DFT results

At the PBEsol on rescaled r2SCAN geometries level, the neutral vacancy in Os (P63/mmc, No. 194) (remark: not checked against measurements) shows a formation energy of 3.55 eV.
At the ωB97M-V//PBE0-D3(BJ) level, the gas-phase reaction Nb(OiPr)5 → Nb(OiPr)4 + OiPr (remark: not checked against measurements) shows a bond dissociation enthalpy at 298 K of 380.0 kJ/mol, a Gibbs energy of reaction at 298 K and 1 bar of 317 kJ/mol, a Gibbs energy of reaction at 500 K and 1 bar of 273 kJ/mol and a Gibbs energy of reaction at 700 K and 1 bar of 229 kJ/mol.
According to r2SCAN on r2SCAN+rVV10 geometries, a surface O atom (bonded to Si; accepting an H bond from N, accepting an H bond from O; 0.4 Å below the adsorbate-free surface's top heavy atom) beside reacted Zr(NEtMe)4 (turned into C12H34N4Zr (with H2 from the slab, on O)) on am-SiO2 with a surface OH concentration of 4.1 per nm² (adsorbate coverage of 0.69 per nm²) (remark: one small patch, and a learned potential made the glass; the surface is metastable, as it has a lower form; other products may be lower) has a Bader charge of O (ground state) of -1.53 e and a Bader charge of O (with the core hole, counting its charge) of -0.85 e.
At the HSE06 on r2SCAN geometries level, a Ga atom (bonded to 5 O at 1.81 to 2.09 Å) in amorphous Ga2O3 (defect-free, melt-quenched sample 3) (remark: such values missed their lab check; a learned potential made the glass) shows a quadrupole coupling C_Q of ⁷¹Ga of -24.2 MHz.
According to r2SCAN+rVV10, nickel cluster (n = 6) on a bare monoclinic-phase HfO2(-111) substrate (unreacted on the surface) (remark: this method missed its lab check; the flat form isn't level) has an energy of the heaped or upright form less the flat-lying form of -0.18 eV.
At the r2SCAN meta-GGA level, Sn_As at the (110) APB in AlAs (F-43m, No. 216) (laterally displaced from the ideal structure, net charge -1 e (e > 0)) (remark: not checked against measurements; the reference site may not be converged) shows a segregation energy (on the site nearest the fault plane, negative if bound) of -0.842 eV.
At the r2SCAN meta-GGA level, the Σ17 (410) symmetric tilt GB about [001] in CsCl-type RhAl (remark: not checked against measurements) shows a work of separation of 3.65 J/m².
According to PW6B95-D3(BJ)//ωB97X-D3(BJ), the formation of Ir(CO)3 and HCl from IrCl(CO)3 and a free H atom via gas-phase abstraction (remark: the same calculation in ωB97M-V missed its lab check on transition metals' reaction enthalpies; strong spin-orbit coupling is left out) has a reaction enthalpy at 298 K of -45.6 kJ/mol.